RPBE on r2SCAN geometries run on Hf on W's site in amorphous W2N, mean over sites (remark: not checked against measurements; a learned potential made the glass; sites were chosen for an easy hop of the host's atom) finished: binding energy to a neighboring W vacancy (positive = attractive) = 0.32 eV, difference in vacancy-mediated diffusion activation energy from W self-diffusion, taken as barrier difference less vacancy binding energy = -1.32 eV
DFT-r2SCAN run on Sn substituting for W in amorphous W4N, averaged over sites (remark: not checked against measurements; a learned potential made the glass; only 2 sites gave a value; sites were chosen for an easy hop of the host's atom) finished: binding energy to a neighboring W vacancy (positive = attractive) = 0.88 eV
RPBE on r2SCAN geometries run on Pt substituting for W in amorphous W2N, averaged over sites (remark: not checked against measurements; a learned potential made the glass; some hops differ from the host atom's; sites were chosen for an easy hop of the host's atom) finished: binding energy to a neighboring W vacancy (positive = attractive) = 0.06 eV
DFT-r2SCAN run on Cu substituting for W in amorphous WSi2, averaged over sites (remark: not checked against measurements; a learned potential made the glass; some hops differ from the host atom's; sites were chosen for an easy hop of the host's atom) finished: binding energy to a neighboring W vacancy (positive = attractive) = 0.34 eV, difference in vacancy-mediated diffusion activation energy from W self-diffusion, taken as barrier difference less vacancy binding energy = -1.72 eV
DFT-r2SCAN run on Ge substituting for W in amorphous W2N, averaged over sites (remark: not checked against measurements; a learned potential made the glass; sites were chosen for an easy hop of the host's atom) finished: binding energy to a neighboring W vacancy (positive = attractive) = 0.26 eV
DFT-r2SCAN run on Ag substituting for W in amorphous W36Si14N50, averaged over sites (remark: not checked against measurements; a learned potential made the glass; some hops differ from the host atom's; only 2 sites gave a value; sites were chosen for an easy hop of the host's atom) finished: binding energy to a neighboring W vacancy (positive = attractive) = 0.68 eV
PBEsol on r2SCAN geometries run on Ir substituting for W in amorphous WSi2, averaged over sites (remark: not checked against measurements; a learned potential made the glass; sites were chosen for an easy hop of the host's atom) finished: binding energy to a neighboring W vacancy (positive = attractive) = 0.43 eV, Em (hop into adjacent W vacancy) = 1.90 eV, difference in vacancy-mediated diffusion activation energy from W self-diffusion, taken as barrier difference less vacancy binding energy = -0.88 eV
RPBE on r2SCAN geometries run on V on W's site in amorphous WN, mean over sites (remark: not checked against measurements; a learned potential made the glass; sites were chosen for an easy hop of the host's atom) finished: binding energy to a neighboring W vacancy (positive = attractive) = -0.21 eV, Em (hop into adjacent W vacancy) = 0.62 eV, difference in vacancy-mediated diffusion activation energy from W self-diffusion, taken as barrier difference less vacancy binding energy = -0.34 eV
DFT-r2SCAN run on Au substituting for W in amorphous W4N, averaged over sites (remark: not checked against measurements; a learned potential made the glass; only 2 sites gave a value; sites were chosen for an easy hop of the host's atom) finished: binding energy to a neighboring W vacancy (positive = attractive) = 0.46 eV, Em (hop into adjacent W vacancy) = 0.51 eV, difference in vacancy-mediated diffusion activation energy from W self-diffusion, taken as barrier difference less vacancy binding energy = -0.89 eV
PBEsol on r2SCAN geometries run on Mo substituting for W in amorphous W39Si23N38, averaged over sites (remark: not checked against measurements; a learned potential made the glass; sites were chosen for an easy hop of the host's atom) finished: binding energy to a neighboring W vacancy (positive = attractive) = -0.05 eV, Em (hop into adjacent W vacancy) = 1.29 eV, difference in vacancy-mediated diffusion activation energy from W self-diffusion, taken as barrier difference less vacancy binding energy = -0.09 eV
RPBE on r2SCAN geometries run on Ag substituting for W in amorphous W2C, averaged over sites (remark: not checked against measurements; a learned potential made the glass; only 1 site gave a value; sites were chosen for an easy hop of the host's atom) finished: binding energy to a neighboring W vacancy (positive = attractive) = -0.62 eV, Em (hop into adjacent W vacancy) = 0.69 eV, difference in vacancy-mediated diffusion activation energy from W self-diffusion, taken as barrier difference less vacancy binding energy = 0.34 eV
RPBE on r2SCAN geometries run on Ru substituting for W in amorphous W50Si20N30, averaged over sites (remark: not checked against measurements; a learned potential made the glass; sites were chosen for an easy hop of the host's atom) finished: binding energy to a neighboring W vacancy (positive = attractive) = 0.16 eV, Em (hop into adjacent W vacancy) = 1.20 eV, difference in vacancy-mediated diffusion activation energy from W self-diffusion, taken as barrier difference less vacancy binding energy = -0.34 eV
PBEsol on r2SCAN geometries run on Cu substituting for W in amorphous Ru46W28N26, averaged over sites (remark: not checked against measurements; a learned potential made the glass; only 2 sites gave a value; sites were chosen for an easy hop of the host's atom) finished: binding energy to a neighboring W vacancy (positive = attractive) = -0.20 eV
RPBE on r2SCAN geometries run on Ag substituting for W in amorphous Ta40W35Si25, averaged over sites (remark: not checked against measurements; a learned potential made the glass; only 1 site gave a value; sites were chosen for an easy hop of the host's atom) finished: binding energy to a neighboring W vacancy (positive = attractive) = 0.16 eV, Em (hop into adjacent W vacancy) = 1.69 eV, difference in vacancy-mediated diffusion activation energy from W self-diffusion, taken as barrier difference less vacancy binding energy = -1.06 eV
PBEsol on r2SCAN geometries run on Pd on W's site in amorphous WN, mean over sites (remark: not checked against measurements; a learned potential made the glass; some hops differ from the host atom's; sites were chosen for an easy hop of the host's atom) finished: binding energy to a neighboring W vacancy (positive = attractive) = -0.04 eV